Computed values

| Crystal | Space group | Functional | Result |
|---|---|---|---|
| monoclinic CuBSeS | Cc | r2SCAN + spin-orbit coupling | magnitude of the valence-band spin splitting 8 meV; valence-band spin-splitting constant 0.23 eV Å; conduction-band spin splitting Δ_c 0.00 meV |
| GeS | Cmcm | r2SCAN + spin-orbit coupling | magnitude of the valence-band spin splitting 0.00 meV; valence-band spin-splitting constant 0.00 eV Å; conduction-band spin splitting Δ_c 0.00 meV; conduction band spin splitting parameter α_c 0.00 eV Å |